DFT results

TaNbSe5 (space group Pmn2_1) by MS2 -> conduction-band effective mass 0.78 m₀
magnesium oxide by WC -> conduction-band effective mass 0.34 m₀
ordered Hf0.5Ti0.5O2 (space group P4/nbm), (001) plane strained biaxially by -2.4% by GGA-PBEsol -> conduction-band effective mass 1.53 m₀
PbSrTi2O6 (space group P4mm) by PW91 (remark: doubtful) -> conduction-band effective mass 0.63 m₀